Calculated properties

| Compound | Symmetry | Method | Cell volume per atom [Å³/atom] |
|---|---|---|---|
| Pb4STe3 | C2/m | r2SCAN+SOC | 32.5 |